crystal & symmetry & system & theory & net spin moment [μ_B/atom] \\
\hline
Ti4CoCu & P4/mmm & -0.5% biaxial strain in the (110) plane & r2SCAN meta-GGA & 0.12 \\